{"formula": "Co2B", "sg": "I4/mcm", "xc": "MACE-MPA-0 (machine-learned potential)", "lowest optical-branch frequency at the BZ center (negative for an imaginary mode) [cm⁻¹]": 146.0}
{"formula": "Zn3CdBe3Te7", "sg": "R3m", "xc": "DFT (PBEsol)", "calculated direct gap Eg,dir [eV]": 1.375}